crystal & symmetry & case & theory & remark & result \\
\hline
Y$_2$GeO$_4$(CO$_3$) & P$\bar{1}$ & 300 K & DFT-r2SCAN & - & frequency at 50% cumulative lattice thermal conductivity 64 cm^-1; frequency at 90% cumulative lattice thermal conductivity 192 cm^-1 \\
Lu2Cu2In & P4/mbm & - & DFT-r2SCAN & - & ħω_p 4.5 eV; rms Fermi velocity √⟨v_F²⟩ 0.47 ×10⁶ m/s; total DOS at the Fermi level (both spins) 0.69 per eV per atom; electron–phonon coupling constant λ 0.45; transport EPC parameter 0.50; energy below which phonons contribute 50% of the transport coupling constant λ$_{tr}$ 11 meV \\
Mg$_2$TaMoO$_6$ & R3 & 300 K & r²SCAN+U & - & median MFP of heat-carrying phonons 75 nm; median group velocity of heat-carrying phonons 3.5 km/s; median τ of heat-carrying phonons 16 ps \\
Ag$_3$CuF$_8$ & C222 & - & DFT-r2SCAN & without LO-TO splitting & highest phonon wavenumber at q = 0 (without LO–TO splitting) 482 cm^-1 \\
Rh$_3$VS$_4$ & P$\bar{4}$3m & 600 K & DFT-r2SCAN & - & frequency at 50% cumulative lattice thermal conductivity 32 cm^-1; frequency at 90% cumulative lattice thermal conductivity 131 cm^-1 \\
AgZn2InTe4 & I-42m & - & r²SCAN+rVV10 and r²SCAN & signs depend on the cell's orientation & piezoelectric coefficient d$_{14}$ 0.2 pC/N; piezoelectric coefficient d$_{36}$ 0.1 pC/N \\
beta-HgB$_4$O$_7$ & - & - & DFT-r2SCAN & signs depend on the cell's orientation & piezoelectric stress constant (e$_{15}$) 0.71 C m⁻²; piezoelectric stress constant (e$_{24}$) 0.82 C m⁻²; piezoelectric stress constant (e$_{31}$) 1.28 C m⁻²; piezoelectric stress constant (e$_{32}$) 1.24 C m⁻²; piezoelectric stress constant (e$_{33}$) 0.89 C m⁻² \\
Sr$_3$As$_4$ & Fdd2 & 300 K & r²SCAN+rVV10 & - & cubic anharmonicity of the forces at classical thermal amplitudes as a percentage of the harmonic term 21; 4ph percentage of the scattering rate of heat-carrying modes 4; percentage contribution of tunneling to thermal conductivity 9 \\